Computed values

HfCp(NMe2)3 adsorbed on bare β-Mo2N(001), coverage 0.69 per nm², intact
functional: rev-vdW-DF2
remark: the same calculation in r2SCAN+rVV10 missed its lab check; partly dissociated, with a bond stretched by over 18%; the surface is metastable, as it has a lower form
adsorption energy, defined as E(adsorbate/surface) − E(surface) − E(free adsorbate): -3.37 eV

4H-silicon carbide [P6_3mc, #186], complex of vanadium on the silicon site and fluorine on the carbon site, 4H polytype, charge +1, spin 3/2, on the hexagonal site of C and the quasi-cubic site of Si, about C1 symmetry, nucleus: F with 2 Si at 1.91 Å and 1 V at 2.05 Å, part of the defect, 2.05 Å from the atom with the most spin
functional: PBEsol on HSE06 geometries
remark: this charge is never the stable one; a state with opposed spins is lower; the ground state is unsure; in a test radical the isotropic part was over 25% off the all-electron value
Fermi contact hyperfine constant for ¹⁹F: 314 MHz
anisotropic hf coupling A_aniso of ¹⁹F (A∥ = A_iso + 2A_aniso): 25.5 MHz

aqueous hydrolytic cleavage of the Si-O bond of Si(OSiH3)3-OH (SiO2 cluster model) with NH4⁺ assistance, 3 added explicit waters, c(etchant) = 1 mol/L, along the associative path
functional: ωB97M-V/C-PCM//B3LYP-D4
remark: this method missed its lab check; the change with temperature is unreliable
log10 of the Eyring rate constant per bond (s⁻¹) at 80 °C and 1 M etchant: -4.4

a-In-Ga-O (cation ratio In:Ga = 2:1), In atom (neighbours O at 2.11, 2.20, 2.38, 2.39, 2.48 and 2.60 Å; H at 1.75 Å; nearest metal In at 3.06 Å; 1.75 Å from the defect) at interstitial H (charge -1; as H on metal; nearest metals In at 1.7 Å, Ga at 2.6 Å, In at 2.8 Å, In at 3.0 Å and In at 3.4 Å)
functional: LAK on r2SCAN geometries
remark: such values missed their lab check, which had only other elements; a learned potential made the glass; usually not the lowest form at this charge; includes a lasting rearrangement of the glass
C_Q (e²qQ/h) of ¹¹⁵In: -344 MHz
ηQ: 0.85

ScF3(100) (5-fold-coordinated site), reaction Sc* + F* + H2O(g) → Sc(OH)* + HF(g) at a top Sc atom (originally bonded to 5 F), 1.62 nm² supercell
functional: r2SCAN+rVV10
remark: not checked against measurements; includes a rearrangement of the surface
reaction energy of the ligand uptake step: 0.45 eV

subsurface H interstitial in Ru(10-11), 1.5 × 10¹⁴ H atoms/cm², most stable position in the 2.15–4.3 Å depth range
functional: rev-vdW-DF2
vertical position of H above the clean surface's outermost atoms: -4.17 Å
nearest-neighbor H–Ru distance: 1.93 Å
q_Bader(H): -0.18 e

a-Ga-Zn-O (cation ratio Ga:Zn = 1:5), Zn atom (bonded to 4 O; 3.16 Å from the defect) at an O vacancy with one H 2.4 Å away (charge -1; as H on metal; the missing O was bonded to 4 Zn; the metals nearest to the vacant site are Zn at 1.6 Å, Zn at 1.6 Å, Zn at 1.8 Å, Zn at 2.3 Å and Zn at 3.2 Å)
functional: r²SCAN
remark: such values missed their lab check; a learned potential made the glass; the structure isn't a minimum in HSE06; it may ionize in a larger cell; metals trap two of the electrons, and in HSE06 such forms are almost never as stable as charge +1
QCC C_Q for Zn-67: 17.2 MHz
ηQ: 0.73

ZnO (zinc(II) oxide), hydrogen-nitrogen pair (H_{i}–N_{O}), spin-polarized, total moment 1 μB at charge state +1 and 0 μB at charge state 0, not the lowest-energy structure but a metastable one at charge state +1
functional: HSE06 + one-dimensional multiphonon theory
remark: other routes probably dominate; such values missed their lab check badly, and real capture can be far faster
electron capture cross section by direct multiphonon emission at 300 K for the defect in charge state +1: 3.9e-23 cm²
electron capture cross section by direct multiphonon emission at 150 K for the defect in charge state +1: 2e-24 cm²
electron capture cross section by direct multiphonon emission at 450 K for the defect in charge state +1: 4.6e-22 cm²
Cn (300 K, direct multiphonon capture, defect charge q = +1 before capture): 9.1e-16 cm³/s
Ea of the electron capture cross section around 300 K, defect initially in charge state +1: 0.15 eV

second transition structure in the aqueous cleavage of the Ge-Si bond of GeH2(OH)-SiH3 (a cluster model of SiGe) by OH⁻ in the presence of N(CH3)4⁺, 3 further explicit waters, etchant at 1 mol/L, its parts already together, associative path; at this point: Ge-Si breaks
functional: ωB97M-V/SMD//B3LYP-D4
Ge–Si(leaving group) Wiberg bond index: 0.18
IAO atomic charge at the Ge centre: 1.11 e
IAO partial charge of the leaving silicon atom: -0.28 e

β-gallium(III) oxide [C2/m, #12], vanadium on the gallium site, octahedral Ga position, defect charge +2, N_defect = 1 x 10^20 cm^-3, carrier scattering of phonons omitted
functional: PBEsol (partly with r2SCAN force constants) + T-matrix and Boltzmann transport
remark: the same calculation in r2SCAN missed its lab check on dopants that give free carriers; the defect's scattering is probably a little low; the change in the bonds probably reaches beyond the atoms calculated; the longest shear waves are probably too slow
average phonon-defect scattering rate at 1 THz due to force-constant changes only: 1.1 ns⁻¹

O dangling bond (backed by one Hf) with added H near the interface of amorphous HfO2 on monolayer MoS2, 2.0 Å into the a-HfO2 from interface 1
functional: HSE06+D3(BJ)
remark: one site in one model; shallow levels aren't counted; a lower structure may be missing
stable charge state q for all Fermi levels in the gap of the MoS2 monolayer: 0.00 e

B3-type GaN with cation-site occupancies of 8.33% Ca and 4.17% Nb, zero pressure, one Ga42Ca4Nb2N48 SQS
functional: GGA-PBEsol
remark: not checked against measurements
relative energy with respect to the wurtzite phase: 62.4 meV per formula unit

InAl3P4 [P-43m], Ag on In's site, an ordered alloy
functional: r²SCAN
remark: the spin is unsure
number of unpaired electrons per defect of charge -1: 1
number of unpaired electrons per defect of charge -2: 0.0

dissociation of adsorbed SiBr2I into adsorbed SiBr2 and I on Mo/Si-terminated tetragonal MoSi2(110)
functional: rev-vdW-DF2
remark: further bonds break past the saddle
Si-I bond length in the transition state (breaking bond): 3.81 Å
absolute value of the transition-state imaginary frequency, frozen slab: 21 cm-1
net Bader charge on the adsorbate in the activated complex: -0.63 e
ΔZPE‡ (forward): 0.00 eV

orthorhombic TiSi (titanium monosilicide) [Pnma, #62], indium on the silicon site (In_{Si})
functional: r²SCAN
remark: not checked against measurements
solution energy of In relative to bulk In and bulk Si: 2.28 eV

cubic Ir (iridium) [Fm-3m, #225], Co impurity on the (111) surface, Co adsorbed against a close-packed step (type B, triangular microfacet), adatom spacing 8.1 Å along the step, unreconstructed vicinal (332) with 12.5 Å terraces
functional: GGA-PBEsol
remark: converged only to about 0.04 eV
ΔΦ relative to the clean surface: -0.13 eV

amorphous In-Ga oxide (In:Ga = 1:1), O atom (bonded to 1 In and 2 Ga; to 2 In and 2 Ga without the defect; 1.93 Å from the defect) at an O vacancy (charge +2; the missing O was bonded to 3 In and 1 Ga; nearest metals In at 2.4 Å, In at 2.4 Å, Ga at 2.5 Å, In at 2.6 Å and Ga at 3.1 Å)
functional: r²SCAN
remark: not checked against measurements; a learned potential made the glass; includes a lasting rearrangement of the glass; without the cell's charged background, about 0.2 eV higher per unit of positive charge; with the core hole its sign may differ
initial-state O 1s core-level binding energy shift relative to the O average in the defect-free film: 0.39 eV
O 1s BE shift (initial state only, same atom, defective minus pristine): -0.03 eV

HBr/m-ZrO2(-111) at a coverage of 6.8 HBr per nm², starting from the clean surface, reaction HBr(g) → HBr(surface, split or whole), 1.33 nm² supercell
functional: RPBE//r2SCAN+rVV10
remark: not checked against measurements; a rebuilt layer, which a real surface needn't reach
mean reaction energy between 5.3 nm⁻² and this coverage: 0.48 eV

pristine Co(0001), C atom (bonded to H and 2 C, and to 2 Co of the surface; one of 2 alike) of intact adsorbed (benzene)(1,3-cyclohexadiene)ruthenium, adsorbed at a surface density of 1.19 × 10¹⁴ per cm²
functional: r2SCAN ΔSCF on r2SCAN+rVV10 geometries
remark: not checked against measurements; partly dissociated, with a bond stretched by over 18%
core-level C 1s binding-energy shift (relative to C bonded to H, 2 C and Ru in gaseous Ru(C6H6)(chd), C-C 1.42 to 1.43 Å, C-Ru 2.13 Å, after adding the adsorbate-free surface's work function): -0.68 eV
initial-state part of the C 1s shift (relative to C bonded to H, 2 C and Ru in gaseous Ru(C6H6)(chd), C-C 1.42 to 1.43 Å, C-Ru 2.13 Å, after adding the adsorbate-free surface's work function): 2.04 eV
final-state (screening) part of the C 1s shift (relative to C bonded to H, 2 C and Ru in gaseous Ru(C6H6)(chd), C-C 1.42 to 1.43 Å, C-Ru 2.13 Å, after adding the adsorbate-free surface's work function): -2.72 eV

oxygen-vacancy–sulfur complex near the interface of an amorphous ZrO2 film on amorphous Al2O3, 0.1 Å into the a-Al2O3 from interface 1
functional: r²SCAN
remark: one site in one model; a metastable level in HSE06; the same calculation in HSE06 missed its lab check
trap energy ET − EV for the +2/+1 transition, with respect to the a-ZrO2 valence band: 1.75 eV
trap energy ET − EV for the +1/0 transition, with respect to the a-ZrO2 valence band: 1.09 eV

AlAs (aluminum arsenide), iron on the aluminum site (Fe_{Al}), ground-state structure at each charge state q
functional: HSE06
remark: a doubtful electronic state; not checked against measurements
formation energy change ΔE_form at the VBM for defect charge -1 and a -1.5% hydrostatic change in cell volume: 16 meV
formation energy change ΔE_form at the VBM for defect charge -1 and a +1.5% hydrostatic change in cell volume: -19 meV
E_form(ε_biax = -2%) − E_form(ε_biax = 0), (001) plane, q = -1, EF = EV: -78 meV
E_form(ε_biax = +2%) − E_form(ε_biax = 0), (001) plane, q = -1, EF = EV: -171 meV
formation energy relative to the unstrained crystal at -1% strain under [110] uniaxial stress, charge -1, Fermi energy at the valence band edge: -55 meV
formation energy relative to the unstrained crystal at +1% strain under [110] uniaxial stress, charge -1, Fermi energy at the valence band edge: -41 meV

(101) surface of α-cristobalite SiO2 with a single-silanol density of 4.9 nm⁻², N atom (in C12H29HfN3; bonded to 2 C and Hf; N-C 1.46 Å, N-Hf 2.02 Å; one of 2 alike) of the adsorbed product of the step O-Hf(NEt2)3* + H → O-Hf(NEt2)2(NEtCHMe)* + H2 (earlier: Hf(NEt2)4 binds at O-H and loses NEt2 as HNEt2), adsorbed at a surface density of 0.61 × 10¹⁴ per cm²
functional: HSE06 ΔSCF on r2SCAN+rVV10 geometries
remark: not checked against measurements; the product may have lower forms
nitrogen 1s core-electron binding-energy shift relative to N bonded to 2 C and Hf in gaseous Hf(NEt2)4: 0.09 eV

HfZrO4 (HZO) [Pc, #7], tungsten-nitrogen pair (W_{Hf}–N_{O}), polar orthorhombic phase, Hf and Zr in alternate (001) planes, charge -1, spin 1, on the O site with 2 Hf and 2 Zr at a mean 2.19 Å, about C1 symmetry, nucleus: W with 1 N at 2.05 Å and 6 O at 2.06 to 2.30 Å, part of the defect and with the most spin
functional: PBEsol on HSE06 geometries
remark: transition-metal guests' couplings missed their lab check; the orbital term is left out, and may be large; the isotropic part lacks core polarization
axial part b of the tungsten-183 hyperfine interaction (A∥ = a_iso + 2b): 8.18 MHz

amorphous In-Ga oxide (In:Ga = 1:2), H atom (of a hydroxyl; nearest O at 0.975 and 2.26 Å; its O has Ga at 1.88 Å (which has 4 O), In at 2.21 Å (5 O)) at interstitial H (charge -1; as a hydroxyl; nearest metals Ga at 2.4 Å, Ga at 2.5 Å, Ga at 2.8 Å, In at 2.9 Å and In at 3.2 Å)
functional: LAK on r2SCAN geometries
remark: such values missed their lab check, which had only other elements; a learned potential made the glass; metals trap two of the electrons, and in HSE06 such forms are almost never as stable as charge +1; includes a lasting rearrangement of the glass
²H quadrupolar coupling constant (C_Q): 0.266 MHz
ηQ: 0.08

Cu (copper) [Fm-3m, #225], ordered alloy formed by replacing 1 out of every 16 Cu atoms with Y, Cu15Y, no net charge, symmetry Im-3m, stretched along [110], other stresses zero
functional: r²SCAN
lateral strain ε_lat parallel to [001] at 1% axial extension: -0.9 %
lateral strain ε_lat parallel to [001] at 2.5% axial extension: -2.3 %
lateral strain ε_lat parallel to [001] at 3.8% axial extension: -3.5 %
lateral strain ε_lat parallel to [001] at 4.4% axial extension: -4.1 %
lateral strain ε_lat parallel to [001] at 5% axial extension: -4.8 %
lateral strain ε_lat parallel to [001] at 5.8% axial extension: -5.7 %

Ge–O bond cleavage in Ge(OH)3-OSiH3 (a cluster model of SiGe oxide) by aqueous HF2⁻, 6 added explicit waters, c(etchant) = 1 mol/L, along the associative path
functional: r2SCAN-D4/SMD//B3LYP-D4
remark: this method missed its lab check
ΔG(separated reactants → reactant complex) at 25 °C: 7.5 kJ/mol
Gibbs free energy change at 25 °C from the separated reactants to transition state 1 (Ge-F bond-forming step): 22.4 kJ/mol
ΔG(INT) vs. separated reactants (adduct, 25 °C): 5.1 kJ/mol
G(TS2) − G(separated reactants) for Ge–O bond breaking with H transfer at 25 °C: 33.9 kJ/mol
relative Gibbs energy of the post-reaction complex (25 °C, separated reactants as zero): -5.5 kJ/mol

a-In-Ga-O (cation ratio In:Ga = 1:5), O atom (bonded to 1 In and 2 Ga at 1.88 to 2.01 Å), defect-free quenched configuration #7
functional: HSE06 on r2SCAN geometries
remark: such values missed their lab check; a learned potential made the glass
NQCC C_Q for ¹⁷O: 5.30 MHz

a-In-Zn-O (cation ratio In:Zn = 2:1), O atom (bonded to 3 In; 2.41 Å from the defect) at interstitial H (charge +1; as a hydroxyl; nearest metals In at 2.6 Å, In at 2.6 Å, In at 2.9 Å, In at 3.4 Å and In at 3.5 Å)
functional: r²SCAN
remark: such values missed their lab check; a learned potential made the glass; the sign means little, as η is near 1
NQCC C_Q for ¹⁷O: 4.56 MHz
ηQ: 0.95

8.2 N atoms nm⁻² on initially bare CoSi2(111) ending in a Si-Co-Si trilayer, reaction N(g) → N(surface), 1.10 nm² supercell
functional: rev-vdW-DF2//r2SCAN+rVV10
remark: not checked against measurements; a rebuilt layer, which a real surface needn't reach
mean reaction energy between zero coverage and this coverage: -6.12 eV

NH2/NH-terminated β-Si3N4(10-10) with 4.5 NH2 nm⁻² and 4.5 NH nm⁻², Zr atom (bonded to 4 Cl, and to 2 N of the surface) of intact adsorbed ZrCl4, adsorbed at a surface density of 0.76 × 10¹⁴ per cm²
functional: r2SCAN+rVV10
minimum bond distance r_min(Zr–Cl): 2.38 Å
longest Zr–Cl bond length: 2.48 Å
shortest Zr–N_surf bond distance: 2.33 Å
d_max(Zr–N_surf): 2.34 Å
vertical position with respect to the top non-H surface atom prior to adsorption: 1.4 Å

short-circuited ZrB2/wz-Ga0.67Sc0.33N/ZrB2 heterostructure (Zr-terminated electrodes, all layers (0001)-oriented), 8-cation-plane film, minority cations ordered in zigzag chains, AlB2-prototype ZrB2 strained to the film's in-plane lattice, single domain
functional: RPBE on r2SCAN+rVV10 geometries
remark: the same calculation in HSE06 missed its lab check; an interface reacted; carriers spilled into the film in r2SCAN+rVV10, so barriers and fields reflect a pinned band edge, not the interface
electron barrier Φe at the interface with negative bound polarization charge: -0.26 eV
φBn at the interface where P points from the film into the electrode: 1.51 eV
hole barrier height for polarization directed away from the interface: 3.44 eV
hole barrier Φh at the interface with positive bound polarization charge: 1.67 eV

rutile TiO2 supercell (16 formula units) with 1 Gd substituting for Ti and 1 F for O, lowest in energy of the arrangements tried, relaxed to σij = 0, Cm space group, indexed on the ideal rutile cell with a ≤ b
functional: r2SCAN+rVV10
remark: not checked against measurements; the rutile cell can't hold a distortion that may lower it
unit-cell dimension a: 4.611 Å
cell parameter along the b axis: 4.613 Å
unit-cell dimension c: 3.004 Å
V/f.u.: 31.94 Å3
maximum absolute deviation of the lattice angles α, β, γ from 90°: 1.1 °